DFT results

We ran optPBE-vdW on Co6Ge2Si (P-62m) and found that its atomic volume is 11.6 A^3/atom.

When Sc₄CoCu₃ (P4/mmm, no. 123) is calculated with r²SCAN, the atomic volume is 16.6 A^3/atom.

We ran r²SCAN on Sn6S2SeTe3 (C2/m) and found that its atomic volume is 28.6 A^3/atom.

We ran GGA-PBEsol on Mn₂Rh₆B (Fm3̄m, no. 225) and found that its atomic volume is 12.9 A^3/atom.

When Pt3Ag2 (R-3m) is calculated with GGA-PBEsol, the atomic volume is 15.5 A^3/atom.

We ran HSE06+D3 on SnPtSSe₃ (Cm, no. 8) and found that its atomic volume is 23.3 A^3/atom.

We ran HSEsol on LaCo (P2₁/m, no. 11) and found that its atomic volume is 22.2 A^3/atom.

We ran PET-MAD-S 1.6+D3(BJ) (machine-learned potential) on In₃GaPAs₃ (Cm, no. 8) and found that its atomic volume is 26.0 A^3/atom.